First-principles data

With MACE-MPA-0+D3(BJ) (machine-learned potential), we obtain for CuAlF6 in P-3 (-2.4% biaxial strain in the (0001) plane) a strain energy per atom of 2.660 meV per atom and an average of the two in-plane principal stresses (tension taken as positive) of -1.591 GPa.
With r2SCAN+D3(BJ), we obtain for ordered GaTe₀.₁₂₅Se₀.₅S₀.₃₇₅ in P3m1 (biaxially strained by -0.8% in the (0001) plane) a strain energy per atom of 1.386 meV per atom and an average of the two in-plane principal stresses (tension taken as positive) of -1.049 GPa.
Calculations on ordered Hf₀.₅Ti₀.₅MoO₅ in P-1 (ε = +2.4% along [001], all other strain components zero) with r2SCAN+rVV10 yield a strain energy per atom of 6.815 meV per atom and a σ_uniaxial (tensile > 0) of 6.221 GPa.
With CHGNet 0.3.0+D3(BJ) (machine-learned potential), we obtain for orthorhombic V₂O₅ in Pmmn (shear strain of +3% between the [001] and [010] directions) a strain energy per atom of 0.954 meV per atom and a shear stress σ_s of 0.802 GPa.
With r²SCAN, we obtain for ordered In₀.₅Ga₀.₅N in R3m (shear strain of +1.2% between the [11-20] and [1-100] directions) a strain energy per atom of 0.513 meV per atom and a shear stress σ_s of 1.006 GPa.
With EAM (force field), we obtain for Fe₂PdNi₅ in Pbam ((001) plane strained biaxially by +1%, remaining dimensions unchanged) a strain energy per atom of 2.217 meV per atom and an average of the two in-plane principal stresses (tension taken as positive) of 2.937 GPa.
With rigid-ion Morse (force field), we obtain for LiMgFeO₃ in Imm2 (-0.75% axial strain in the [001] direction) a strain energy per atom of 0.375 meV per atom and a σ_uniaxial (tensile > 0) of -1.843 GPa.
Calculations on Sr₄Ga₆O₁₂S in I-43m (biaxially strained by +2.25% in the (001) plane) with r²SCAN yield a strain energy per atom of 4.023 meV per atom and an average of the two in-plane principal stresses (tension taken as positive) of 1.623 GPa.
Calculations on ordered Mg₀.₅Zn₀.₅S in P-4m2 (biaxially strained by +0.75% in the (001) plane) with PBEsol yield a strain energy per atom of 0.529 meV per atom and an average of the two in-plane principal stresses (tension taken as positive) of 0.505 GPa.
With r²SCAN, we obtain for CuInSnTeSe3 in P1 (-2.4% uniaxial strain along [010]) a strain energy per atom of 1.436 meV per atom and a σ_uniaxial (tensile > 0) of -0.624 GPa.
With SevenNet-l3i5 (machine-learned potential), we obtain for Ti2Rh in I4/mmm (+1.5% uniaxial strain along [001]) a strain energy per atom of 0.691 meV per atom and a σ_uniaxial (tensile > 0) of 0.950 GPa.
With HSE06, we obtain for SrCu₄Sn₂ in I4/mcm (biaxially strained by +2.4% in the (001) plane) (remark: doubtful) a strain energy per atom of 9.718 meV per atom.
Calculations on Ru₂NiAl₃ in P4/mmm (+1.6% axial strain in the [001] direction) with MACE-MPA-0 (machine-learned potential) yield a strain energy per atom of 2.838 meV per atom and a σ_uniaxial (tensile > 0) of 4.197 GPa.
Calculations on Al₃B₄P₅As₂ in Imm2 (biaxially strained by -0.75% in the (010) plane) with PBEsol yield a strain energy per atom of 1.493 meV per atom and an average of the two in-plane principal stresses (tension taken as positive) of -2.050 GPa.
Calculations on CrPd₃ in I4/mmm ((001) plane strained biaxially by -2.4%, remaining dimensions unchanged) with r²SCAN (remark: doubtful) yield a strain energy per atom of 20.30 meV per atom and an average of the two in-plane principal stresses (tension taken as positive) of -9.710 GPa.
With SCAN+rVV10, we obtain for ordered Hf₀.₅Zr₀.₅SnS₄ in P2/m (shear strain of +6.75% between the [100] and [010] directions) a strain energy per atom of 14.33 meV per atom and a shear stress σ_s of 2.850 GPa.
Calculations on ordered In₀.₈Al₀.₂P₀.₈Sb₀.₂ in R3m (-0.5% axial strain in the [0001] direction) with MACE-MPA-0 (machine-learned potential) yield a strain energy per atom of 0.193 meV per atom and a σ_uniaxial (tensile > 0) of -0.460 GPa.
Calculations on NbVRu₃Si₂ in R3m (biaxially strained by +1% in the (0001) plane) with SevenNet-0 (machine-learned potential) yield a strain energy per atom of 2.270 meV per atom and an average of the two in-plane principal stresses (tension taken as positive) of 2.356 GPa.
With MACE-MPA-0 (machine-learned potential), we obtain for Al₄CO₄ in Cmc2₁ (+1.5% axial strain in the [001] direction) a strain energy per atom of 1.354 meV per atom and a σ_uniaxial (tensile > 0) of 2.331 GPa.
Calculations on Ge₂BiSc₃Te₈ in Pm (+1.5% axial strain in the [010] direction) with r2SCAN+rVV10 yield a strain energy per atom of 1.176 meV per atom and a σ_uniaxial (tensile > 0) of 0.877 GPa.
With MACE-MPA-0 (machine-learned potential), we obtain for SrHOCl in P63mc (+1.5% biaxial strain in the (11-20) plane) a strain energy per atom of 1.580 meV per atom and an average of the two in-plane principal stresses (tension taken as positive) of 0.854 GPa.
With PET-OMat-S (machine-learned potential), we obtain for chalcopyrite ZnSnSb₂ (ε = +3% along [100], all other strain components zero) a strain energy per atom of 5.018 meV per atom and a σ_uniaxial (tensile > 0) of 1.611 GPa.
Calculations on ordered Ga₁.₅Al₀.₅NAs in Pm (biaxially strained by -2% in the (001) plane) with PET-OMat-S (machine-learned potential) yield a strain energy per atom of 7.619 meV per atom and an average of the two in-plane principal stresses (tension taken as positive) of -3.626 GPa.
With PET-OMat-S (machine-learned potential), we obtain for In₂NSb in R3m (shear strain of +1.5% between the [0001] and [11-20] directions) a strain energy per atom of 0.214 meV per atom and a shear stress σ_s of 0.137 GPa.
With PBEsol, we obtain for CoB in I4₁/amd (biaxially strained by -0.5% in the (001) plane) a strain energy per atom of 0.563 meV per atom and an average of the two in-plane principal stresses (tension taken as positive) of -2.563 GPa.
Calculations on Pb4CdS3Se2 in R3m (+1.5% biaxial strain in the (11-20) plane, other dimensions held) with SevenNet-l3i5 (machine-learned potential) yield a strain energy per atom of 3.962 meV per atom and an average of the two in-plane principal stresses (tension taken as positive) of 0.914 GPa.
Calculations on NbVMo4 in P21/m (+2.4% biaxial strain in the (001) plane) with r²SCAN (remark: doubtful) yield a strain energy per atom of 20.21 meV per atom.
With MACE-MPA-0+D3(BJ) (machine-learned potential), we obtain for Mg₄MnCd₃S₄Te₄ in Cm (+1.5% axial strain in the [010] direction) a strain energy per atom of 0.827 meV per atom and a σ_uniaxial (tensile > 0) of 0.625 GPa.
Calculations on UAl2 in Fd-3m (+3% uniaxial strain along [001], other dimensions held) with CHGNet 0.3.0 (machine-learned potential) yield a strain energy per atom of 3.827 meV per atom and a σ_uniaxial (tensile > 0) of 2.150 GPa.
Calculations on CsRbPtH₄ in I-4m2 (+2% axial strain in the [100] direction) with r2SCAN+rVV10 yield a strain energy per atom of 0.206 meV per atom and a σ_uniaxial (tensile > 0) of 0.188 GPa.
With PET-OMAD-S (machine-learned potential), we obtain for Cu₄Al in P2₁3 (biaxially strained by +2% in the (110) plane) a strain energy per atom of 6.045 meV per atom and an average of the two in-plane principal stresses (tension taken as positive) of 3.904 GPa.
Calculations on MgV₂O₂F₈ in C2/m (biaxially strained by -1% in the (001) plane) with rev-vdW-DF2 yield a strain energy per atom of 1.051 meV per atom and an average of the two in-plane principal stresses (tension taken as positive) of -0.804 GPa.